Simulation summary

Calculations on the (111) surface plane of Ta2W3Si10 in C2/m, #12 with DFT (r2SCAN) yield a surface energy per unit area of 2.45 J/m².

With DFT (r2SCAN), we obtain for the (114) surface of ScRh2Ga9 in I4/m a surface energy per unit area of 0.85 J/m².

Calculations on the (100) surface plane of La2Si2As2P3H in P21, #4 with DFT (r2SCAN) yield a surface energy per unit area of 0.68 J/m².

Calculations on the (100) surface of Ta3Nb3V2Ir8Ge8 in Pm with DFT (r2SCAN) yield a surface energy per unit area of 2.05 J/m².